Simulation summary

formula & system & functional & remark & result \\
\hline
methylated a-SiO$_{2}$ (SiOCH model, 2.8 Si-CH$_{3}$/nm², 1.4 OH/nm²) after the reaction O-H* + MoOCl$_{4}$ → O-MoOCl$_{3}$* + HCl & reaction MoOCl3* + H2 → MoHCl3(OH)*, A = 1.45 nm² per cell & rev-vdW-DF2//r2SCAN+rVV10 & not checked against measurements; one patch of a glass that a learned potential made; the reference surface relaxed to a lower form; the slab may have a lower form & activation barrier (from the adsorbed state) 2.00 eV; transition-state energy (relative to the separated reactants) 1.92 eV; reaction energy (from the separated reactants to the adsorbed products, with the surface annealed) 0.74 eV \\
otherwise H-covered Si(001)-2×1 & reaction Si2H5* + H* → SiH2* + SiH4(g) (elimination from an adsorbed fragment; the group's SiH3 leaves with the other site's H, and its Si atom bonds to that site) at the two atoms of one dimer (Si-Si2H5 and Si-H), 2.36 nm² cell & RPBE//r2SCAN+rVV10 & not checked against measurements & activation barrier 2.55 eV; reverse barrier (from the adsorbed products) 1.31 eV \\